Benchmark for Ca5As3 (P63/mcm)

Density. Calculations give 3.34 g/cm³ with r2SCAN and 3.39 g/cm³ with r2SCAN+rVV10. Measurements give 3.42 g/cm³ (Mn5Si3 type, X-ray density).

Lattice constant a. Calculations give 8.507 Å with r2SCAN. Experiment gives 8.43 Å (Mn5Si3 type, X-ray diffraction).

Lattice constant c. Calculations give 6.789 Å with r2SCAN. Measurements give 6.75 Å (Mn5Si3 type, X-ray diffraction).